DFT results

| crystal | theory | remark | exchange-mediated step-descent rate per path, 25 °C [s⁻¹] | exchange-mediated step-descent rate per path, 100 °C [s⁻¹] | exchange-mediated step-descent rate per path, 250 °C [s⁻¹] | exchange-mediated step-descent rate per path, 400 °C [s⁻¹] |
|---|---|---|---|---|---|---|
| stepped W(110) surface with a single Ru adatom at a close-packed step | transition-state theory on r²SCAN+rVV10 | this method missed its lab check on barriers; the slab's magnetism may be an artefact; the prefactor is assumed, and may be tenfold off | 8.7e-16 | 2.7e-10 | 0.00050 | 1.5 |